Formula & Space group & Case & Functional & Bader partial charge q on one hafnium atom lying 3.6 Å from the defect center [e] & Bader partial charge q on one oxygen atom lying 3.6 Å from the defect center [e] & Bader partial charge q on one hafnium atom lying 3.9 Å from the defect center [e] & Bader partial charge q on one oxygen atom lying 4.3 Å from the defect center [e] & Bader partial charge q on one oxygen atom lying 4.5 Å from the defect center [e] \\
\hline
monoclinic HfO2 & P21/c & Bi on Hf's site, charge -1 & r²SCAN & 2.64 & -1.29 & 2.63 & -1.29 & -1.35 \\